Computed values

With RPBE, we obtain for the Br(i) defect in cubic nickel (Fm-3m) (ferromagnetic, most stable site, Br next to 6 Ni, host Ni displaced off the lattice sites, Br taken from HBr with release of H2) (remark: not checked against measurements; the small cell strains the interstitial, raising its energy) an E_sol (no ZPE) of 6.71 eV and a zero-point-corrected energy of solution ΔE_sol of 6.73 eV.

With optB86b-vdW on r²SCAN geometries, we obtain for interstitial Os in Ta4N5 (I4/m) (remark: not checked against measurements) an E_sol(Os) vs. bulk Os of 4.54 eV.